orthorhombic Mn$_{5}$Ga$_{6}$ (001) in Immm, No. 71, 17.7 Å thin film by EV93 => work function 3.85 eV